When an O atom (in C6H17HfN2O2; bonded to O and Hf) of the adsorbed product of the step O-Hf(NEtMe)3* + H2O2 → O-Hf(NEtMe)2(OOH)* + HNEtMe (earlier: Hf(NEtMe)4 binds at O-H and loses NEtMe as HNEtMe) on α-cristobalite SiO2(101) surface with 4.9 single silanol groups per nm² (surface coverage 0.61 nm⁻²) is calculated with PBEsol ΔSCF on r²SCAN+rVV10 geometries (remark: not checked against measurements; the product may have lower forms; less sure, as electrons probably drifted into a level that the hole pulls down), the core-level O 1s binding-energy shift (relative to O bonded to H and O in gaseous H2O2) is -3.48 eV.
When the aqueous cleavage of the Si-O bond of Si(OSiH3)3-OH (a cluster model of SiO2) by H3PO4 with H3O⁺ (3 further explicit waters, etchant at 1 mol/L, its parts already together, associative path) is calculated with PBE0-D3(BJ)/SMD//B3LYP-D4 (remark: this method missed its lab check), the Gibbs energy barrier at 25 °C (largest rise from the reactants or any minimum reached first) is 59.6 kJ/mol and the log10 of the Eyring rate per bond in s⁻¹ (25 °C, 1 mol/L of preassociated etchant) is 2.4.